First-principles data

With r2SCAN, we obtain for trigonal CoAuIn3 in P3m1, trigonal (at 6 GPa) an out-of-plane (c-axis) ρλ product of 31.10 10⁻¹⁶ Ω m².